Computed values

- ZnCdGeSiO6 (R3), Al substituting for Si, 1 in 4: PBEsol total spin moment per cell 1 μB, largest atomic spin magnetic moment 0.075 μB
- theta-aluminum(III) oxide, Ge on the Al site (4-fold site), 8.33% Ge: r2SCAN total spin moment per cell 1 μB, largest atomic spin magnetic moment 0.177 μB
- rhombohedral chromic sulfide, Br on the S site, 1 in 18: PBE total spin moment per cell 1 μB, largest atomic spin magnetic moment 3.333 μB
- Cd₃SeTe₂ (#156), Cl on the Se site (site 1 of 2), 1 in 6: PBEsol (remark: doubtful: the moment doesn't fit the electron count, so bands are partly filled on this k-mesh) total spin moment per cell 0.545 μB, largest atomic spin magnetic moment 0.031 μB
- MoSi2-type FeAl₂, neutral C interstitial, 27-atom cell: PBEsol (remark: doubtful: the moment doesn't fit the electron count, so bands are partly filled on this k-mesh) total spin moment per cell 1.494 μB, largest atomic spin magnetic moment 0.582 μB
- Mg₂CdZnO₄ (#156), neutral Zn monovacancy, 32-atom cell: LDA (remark: doubtful: the moment doesn't fit the electron count, so bands are partly filled on this k-mesh) total spin moment per cell 1.629 μB, largest atomic spin magnetic moment 0.262 μB
- KNa₄Cl₅ (#71), neutral H interstitial, 30-atom cell: PBE total spin moment per cell 1 μB, largest atomic spin magnetic moment 0.226 μB
- MgZn₂O₃ (#25), Ag on the Zn site (site 3 of 3), 6.25% Ag: PBEsol+D3(BJ) total spin moment per cell 0.999 μB, largest atomic spin magnetic moment 0.278 μB